DFT results

compound  case  method  remark  Zn 2p3/2 core-level binding energy (CLBE, from the surface's pre-adsorption vacuum level, aligned to one measured peak) [eV]
bare w-ZnO(10-10)  surface Zn atom (bonded to 3 O, and to F of the adsorbate; 0.1 Å above the adsorbate-free surface's top heavy atom; Zn-O 1.93 to 2.06 Å, Zn-adsorbate F 1.86 Å; one of 2 alike) beside reacted NF3 (split into FN (on O) and 2 × F (on Zn)), coverage 0.75 per nm²  r2SCAN ΔSCF on r2SCAN+rVV10 geometries  its lab check passed, but had no case like this; its calibration, in a metal, may not carry over; other products may be lower  1026.31